DFT results

[r²SCAN+rVV10] hexagonal CsMgCl3 (P63/mmc): electron mass m* in the basal (ab) plane = 0.39 m0, electron effective mass along [001] = 0.35 m0
[r²SCAN] CaScNi2Si4 (Amm2): mean Ca Bader volume = 12.3 Å3, mean Sc Bader volume = 11.4 Å3, mean Ni Bader volume = 15.5 Å3, mean Si Bader volume = 17.7 Å3
[r²SCAN] monoclinic Cs2KFe(CN)6 (P21/c): unsigned quadrupole coupling constant (QCC) of K = 0.648 MHz, position of the highest-frequency peak in the potassium NQR spectrum = 0.329 MHz, V_zz(Fe) = 12.2 ×10²¹ V/m², (V_xx − V_yy)/V_zz at the Fe site = 0.12
[r²SCAN] chalcopyrite BeSiN2: B/G = 1.26, speed of longitudinal sound waves = 12.3 km/s, sound velocity v_T (shear mode) = 7.62 km/s, mean sound velocity v_m = 8.40 km/s, Debye temperature = 1234 K, κ_min = 3.7 W/mK
[r²SCAN] T2-phase Ta5GeB2: volume = 14.2 Å3/atom
[r²SCAN+rVV10] monoclinic C14H14Br2N4Pb (P2/c): E_f = -0.07 eV atom⁻¹
[r²SCAN] tetragonal Fr4TlBr5 (I4): electronic band gap at the r2SCAN level without SOC = 4.27 eV
[r²SCAN] cubic HfRhIrIn (F-43m): reflectance trough wavelength = 480 nm, reflectance at the local minimum of the reflection spectrum = 37 %
[r²SCAN] tetragonal SrLaMg2Ni (P4/mmm): unscreened Drude plasma energy = 3.33 eV, minimum principal-axis bare plasma energy ħω_p,min = 2.91 eV, ħω of the lowest plasmon = 11.23 eV, solar absorptance of an opaque sample = 46 %, T_lum (film thickness 10 nm) = 31 %, energy width ΔE of the hyperbolic window = 0.00 eV
[r²SCAN] cubic Np4Ru7Ge6 (Im-3m): Ge 4s electron count per atom (filled states) = 1.2, barycentre of the filled part of the Ge 4s band referenced to the Fermi energy = -9.09 eV, Ge 4p electron count per atom (filled states) = 2.6, barycentre of the filled part of the Ge 4p band referenced to the Fermi energy = -3.30 eV
[r²SCAN] orthorhombic SrPdPtGa5 (Imm2) (remark: metallic, and in good metals electrons carry most of the heat): B/G = 2.08, speed of longitudinal sound waves = 4.07 km/s, sound velocity v_T (shear mode) = 2.20 km/s, mean sound velocity v_m = 2.46 km/s, Debye temperature = 275 K, κ_min = 0.67 W/mK
[r²SCAN] tetragonal Co5Ni4 (I4/mmm): product of resistivity and electron mean free path along the least favourable axis = 8.36 ×10⁻¹⁶ Ω m², current spin polarization = 73 %